DFT results

Crystal  Theory  Remark  ΔE_mix vs. Fd3̄m Si₃N₄ and Fd3̄m Ge₃N₄ [meV atom⁻¹]
spinel Si₂GeN₄  PBEsol  doubtful  -45.95